{"formula": "gaseous ClF5", "case": "name: chlorine pentafluoride", "xc": "ωB97M-V//ωB97X-D3(BJ)", "F 2p share of the extra electron's orbital in the relaxed anion [%]": 62, "Cl 3p share of the extra electron's orbital in the relaxed anion [%]": 29, "Cl 3s share of the extra electron's orbital in the relaxed anion [%]": 7, "root-mean-square radius of the extra electron's orbital in the relaxed anion [Å]": 1.6}